Computed values

Task: estimate the r²SCAN+rVV10 result for PdSiSe (Pca21).
Answer: magnetization M 0.00 μB per atom

Q: What does r²SCAN+rVV10 give for Ge3Br4Cl2 (P-1, No. 2)?
A: The crystal density is 3.84 g/cm3.

Task: estimate the DFT-r2SCAN result for PbAg2Br4 (C2/m, No. 12).
Answer: high-frequency dielectric constant 5.11, wavenumber of the softest optical phonon 23 cm⁻¹, highest Γ-point phonon frequency including LO–TO splitting 146 cm⁻¹ and frequency of Ag vibrating in phase with its periodic images 68 cm⁻¹

Q: What does r²SCAN+rVV10 give for Ba4OBr6 (P63mc, No. 186)?
A: The magnetization M is 0.00 μB per atom.

Task: estimate the r²SCAN+D4 result for Ga3AsO6 (P-3, No. 147).
Answer: formation enthalpy -1.90 eV/atom

Task: estimate the r²SCAN+rVV10 result for CuGe2P3 (Cc).
Answer: magnetization M 0.00 μB per atom

Task: estimate the DFT-r2SCAN result for MoGeSi (I4mm, No. 107).
Answer: atomic volume 14.2 Å³ per atom

Q: What does r²SCAN+rVV10 give for Bi2Ag3K3 (R-3m, No. 166)?
A: The formation enthalpy is -0.31 eV/atom.

Q: What does r²SCAN+rVV10 with independent particles and HSE06's gap give for β-potassium ditelluride (P63/mmc, No. 194)?
A: The high-frequency dielectric constant ε_∞ in the independent-particle approximation is 4.79, the spread in the absorption edge across light polarizations is 0.40 eV, the theoretical maximum solar cell efficiency for a film 30 nm thick is 8.5 % and the absorption coefficient at 589 nm is 3.46 per μm.

Task: estimate the DFT-r2SCAN result for Pd5Mg4As4 (P-43m, No. 215).
Answer: formation enthalpy -0.56 eV/atom

Task: estimate the DFT-r2SCAN result for BaSbH (P21/m).
Answer: magnetization M 0.00 μB per atom

Q: What does DFT-r2SCAN give for ScRu2Sn (Fm-3m)?
A: The magnetization M is 0.00 μB per atom.